First-principles data

Tl2HgSe2O6 (space group R-3m) by r2SCAN meta-GGA → convex hull distance ΔE_hull 7 meV per atom, cohesion energy 3.24 eV/atom, calculated density 7.48 g/cm³, formation energy with SOC -0.768 eV/atom